r2SCAN meta-GGA run on amorphous oxide with a metal composition of In:Ga:Zn = 1:3:6, O atom (bonded to 4 Zn; 2.77 Å from the defect) at an O vacancy (charge 0; the missing O was bonded to 1 Ga and 3 Zn; nearest metals Ga at 1.6 Å, Zn at 1.7 Å, Zn at 1.8 Å, Zn at 2.7 Å and Zn at 3.0 Å) (remark: not checked against measurements; a learned potential made the glass; with the core hole its sign may differ) finished: initial-state chemical shift of the O 1s binding energy from its mean in the defect-free film = -0.07 eV, initial-state ΔBE(O 1s) vs. the same atom without the defect = 0.11 eV
r2SCAN meta-GGA run on amorphous indium-zinc oxide (5:1 In:Zn), O atom (bonded to 2 In and 2 Zn; 2.60 Å from the defect) at an O vacancy holding one H (charge +1; as H on metal; the missing O was bonded to 3 In and 1 Zn; nearest metals In at 1.8 Å, In at 2.0 Å, Zn at 2.2 Å, In at 2.4 Å and In at 3.4 Å) (remark: not checked against measurements; a learned potential made the glass; includes a lasting rearrangement of the glass; without the cell's charged background, about 0.2 eV higher per unit of positive charge; with the core hole its sign may differ) finished: initial-state chemical shift of the O 1s binding energy from its mean in the defect-free film = 0.62 eV, initial-state ΔBE(O 1s) vs. the same atom without the defect = 0.14 eV
r2SCAN meta-GGA run on amorphous indium-gallium oxide (3:1 In:Ga), O atom (bonded to 3 In and 1 Ga; 3.78 Å from the defect) at an O vacancy (charge 0; the missing O was bonded to 3 In and 1 Ga; nearest metals In at 1.8 Å, In at 2.0 Å, Ga at 2.1 Å, In at 2.7 Å and Ga at 3.7 Å) (remark: not checked against measurements; a learned potential made the glass; it may ionize in a larger cell; with the core hole its sign may differ) finished: initial-state chemical shift of the O 1s binding energy from its mean in the defect-free film = 0.89 eV, initial-state ΔBE(O 1s) vs. the same atom without the defect = -0.07 eV
r2SCAN meta-GGA run on amorphous In-Ga-Zn oxide (In:Ga:Zn = 4:2:3), O atom (bonded to 1 In, 1 Ga and 1 Zn; 2.69 Å from the defect) at interstitial H (charge -1; as H on metal; nearest metals Zn at 1.6 Å, In at 2.0 Å, Zn at 2.7 Å, Zn at 2.8 Å and Zn at 3.1 Å) (remark: not checked against measurements; a learned potential made the glass; usually not the lowest form at this charge; includes a lasting rearrangement of the glass; without the cell's charged background, about 0.2 eV higher per unit of positive charge; with the core hole its sign may differ) finished: initial-state chemical shift of the O 1s binding energy from its mean in the defect-free film = -0.84 eV, initial-state ΔBE(O 1s) vs. the same atom without the defect = -0.38 eV
r2SCAN meta-GGA run on amorphous In-Ga-Zn oxide (In:Ga:Zn = 1:3:2), O atom (bonded to 2 Ga and 2 Zn; 3.33 Å from the defect) at an O vacancy (charge 0; the missing O was bonded to 2 Ga and 2 Zn; nearest metals Zn at 1.5 Å, Ga at 1.5 Å, Zn at 2.3 Å, Ga at 2.3 Å and Ga at 3.5 Å) (remark: not checked against measurements; a learned potential made the glass; with the core hole its sign may differ) finished: initial-state chemical shift of the O 1s binding energy from its mean in the defect-free film = 0.16 eV, initial-state ΔBE(O 1s) vs. the same atom without the defect = -0.24 eV
r2SCAN meta-GGA run on amorphous indium-gallium oxide (2:1 In:Ga), O atom (bonded to 3 In and 1 Ga; 3.33 Å from the defect) at interstitial H (charge -1; as H on metal; nearest metals In at 1.9 Å, In at 2.0 Å, In at 2.3 Å, Ga at 3.2 Å and In at 3.3 Å) (remark: not checked against measurements; a learned potential made the glass; usually not the lowest form at this charge; without the cell's charged background, about 0.2 eV higher per unit of positive charge; with the core hole its sign may differ) finished: initial-state chemical shift of the O 1s binding energy from its mean in the defect-free film = 0.06 eV, initial-state ΔBE(O 1s) vs. the same atom without the defect = -0.33 eV
r2SCAN meta-GGA run on amorphous indium-gallium oxide (1:5 In:Ga), O atom (bonded to 3 Ga; 2.70 Å from the defect) at an O vacancy holding two H (charge +2; as one H on metal and a hydroxyl; the missing O was bonded to 1 In and 2 Ga; nearest metals Ga at 1.8 Å, Ga at 1.9 Å, In at 2.5 Å, Ga at 3.2 Å and Ga at 3.6 Å) (remark: not checked against measurements; a learned potential made the glass; without the cell's charged background, about 0.2 eV higher per unit of positive charge; with the core hole its sign may differ) finished: initial-state chemical shift of the O 1s binding energy from its mean in the defect-free film = 0.06 eV, initial-state ΔBE(O 1s) vs. the same atom without the defect = 0.14 eV
r2SCAN meta-GGA run on a-InGaZnO4 (cooling rate 3 K/ps), O atom (bonded to 1 In, 2 Ga and 1 Zn; to 2 Ga and 1 Zn without the defect; 3.83 Å from the defect) at an O vacancy with one H 2.1 Å away (charge -1; as H on metal; the missing O was bonded to 2 In, 1 Ga and 1 Zn; the metals nearest to the vacant site are In at 1.3 Å, In at 2.1 Å, Ga at 2.3 Å, Zn at 2.7 Å and Ga at 3.4 Å) (remark: not checked against measurements; a learned potential made the glass; metals trap two of the electrons, and in HSE06 such forms are almost never as stable as charge +1; without the cell's charged background, about 0.2 eV higher per unit of positive charge; with the core hole its sign may differ) finished: initial-state chemical shift of the O 1s binding energy from its mean in the defect-free film = 0.71 eV, initial-state ΔBE(O 1s) vs. the same atom without the defect = 0.56 eV